Computed values

a-Ga-Zn-O (cation ratio Ga:Zn = 5:1), Ga atom (bonded to 5 O; 2.90 Å from the defect) at interstitial H (charge -1; as a hydroxyl; nearest metals Ga at 2.4 Å, Ga at 2.5 Å, Zn at 2.8 Å, Ga at 2.9 Å and Ga at 3.0 Å) by DFT (r2SCAN) (remark: not checked against measurements; a learned potential made the glass; metals trap two of the electrons; includes a lasting rearrangement of the glass; without the cell's charged background, about 0.2 eV higher per unit of positive charge; with the core hole its sign may differ) -> initial-state gallium 1s core-electron binding energy minus its mean value in the film without defects 0.09 eV, initial-state Ga 1s core-level shift (CLS) from the same atom's binding energy in the pristine structure -0.26 eV
amorphous Ga2O3 (a-Ga2O3), Ga atom (bonded to 5 O; to 4 O without the defect; 3.64 Å from the defect) at an O vacancy holding one H (charge -1; as H on metal; the missing O was bonded to 3 Ga; nearest metals Ga at 1.4 Å, Ga at 1.5 Å, Ga at 2.6 Å, Ga at 2.8 Å and Ga at 3.4 Å) by DFT (r2SCAN) (remark: not checked against measurements; a learned potential made the glass; the structure isn't a minimum in HSE06; metals trap two of the electrons; without the cell's charged background, about 0.2 eV higher per unit of positive charge; with the core hole its sign may differ) -> initial-state gallium 1s core-electron binding energy minus its mean value in the film without defects -0.47 eV, initial-state Ga 1s core-level shift (CLS) from the same atom's binding energy in the pristine structure -0.32 eV
a-In-Ga-O (cation ratio In:Ga = 1:5), Ga atom (bonded to 4 O; 2.91 Å from the defect) at interstitial H (charge -1; as H on metal; nearest metals Ga at 1.5 Å, In at 2.5 Å, Ga at 2.8 Å, Ga at 2.9 Å and Ga at 3.2 Å) by DFT (r2SCAN) (remark: not checked against measurements; a learned potential made the glass; usually not the lowest form at this charge; without the cell's charged background, about 0.2 eV higher per unit of positive charge; with the core hole its sign may differ) -> initial-state gallium 1s core-electron binding energy minus its mean value in the film without defects -0.17 eV, initial-state Ga 1s core-level shift (CLS) from the same atom's binding energy in the pristine structure 0.05 eV
a-Ga-Zn-O (cation ratio Ga:Zn = 2:1), Ga atom (bonded to 4 O; to 5 O without the defect; 2.30 Å from the defect) at an O vacancy holding two H (charge +2; as one H on metal and a hydroxyl; the missing O was bonded to 2 Ga and 2 Zn; nearest metals Ga at 1.7 Å, Ga at 2.3 Å, Zn at 2.4 Å, Zn at 2.5 Å and Ga at 3.5 Å) by DFT (r2SCAN) (remark: not checked against measurements; a learned potential made the glass; without the cell's charged background, about 0.2 eV higher per unit of positive charge; with the core hole its sign may differ) -> initial-state gallium 1s core-electron binding energy minus its mean value in the film without defects -0.14 eV, initial-state Ga 1s core-level shift (CLS) from the same atom's binding energy in the pristine structure 0.27 eV